Crystal & System & Functional & Remark & Free energy of adduct intermediate IM3 with respect to the isolated reactants at 25 °C [kJ/mol] & G(product complex) − G(separated reactants) at 25 °C [kJ/mol] \\
\hline
B-O bond breaking by aqueous HF etchant in a B(OH)$_{2}$-OSi(OH)$_{3}$ cluster model of BSG (borosilicate glass) & microsolvated with 1 extra H2O, 1 mol·L⁻¹ etchant, associative (via adduct) & ωB97M-V/SMD//B3LYP-D4 & this method missed its lab check & 39.4 & 12.9 \\